First-principles data

Q: What does transition-state theory on ωB97M-V//r2SCAN+rVV10 give for the reaction O-H* + HfCpCl3 → O-HfCl3* + CpH (HfCpCl3 = trichloro(cyclopentadienyl)hafnium) at a full inhibitor layer of aniline (bound by aniline + OH* → C6H6N* + H2O; 4.2 per nm²) on amorphous HfO2 with 6.7 OH per nm² (1.19 nm² cell, gas at 10 Pa) (remark: not checked against measurements; a surface atom is drawn up, over an unknown barrier; from a constrained structure, not a true saddle; one patch of a glass that a learned potential made; the final products' energy is unknown; the inhibitors move aside, over an unknown barrier; with estimated vibrations)?
A: The log10 of the net rate per site in s⁻¹ at 150 °C, ignoring competing reactions is -41.9, the log10 of the net rate per site in s⁻¹ at 250 °C, ignoring competing reactions is -34.3 and the log10 of the net rate per site in s⁻¹ at 350 °C, ignoring competing reactions is -29.1.